Calculated properties

crystal & case & functional & remark & result \\
\hline
α-cristobalite SiO2(101) with single silanols (one OH per surface Si) at 4.9 per nm² & reaction O-Co(iPr-amd)* + H2O → O-Co(OH)* + HiPr-amd (co-reactant's ligand exchange; following O-H* + Co(iPr-amd)2 → O-Co(iPr-amd)* + HiPr-amd; the grafted Co is bonded to one O and one OH of the surface; iPr-amd = N,N'-diisopropylacetamidinato), A = 1.63 nm² per surface cell & r²SCAN+rVV10 & the reference surface isn't in its lowest form; the reference surface relaxed to a lower form & Bader charge of the reacting Co atom at the transition state 1.33 e; Bader charge of the reacting O atom at the transition state -1.21 e; Bader charge of the reacting H atom at the transition state 0.60 e \\
bare Co(0001) surface & reaction AlMe2* → AlMe* + Me* (further dissociation; following AlMe3 → AlMe2* + Me*; the grafted Al is bonded to three Co of the surface), A = 0.84 nm² per surface cell & r²SCAN+rVV10 & - & Bader charge of the reacting Co atom at the transition state -0.15 e; Bader charge of the reacting Al atom at the transition state 2.04 e; Bader charge of the reacting C atom at the transition state -0.57 e \\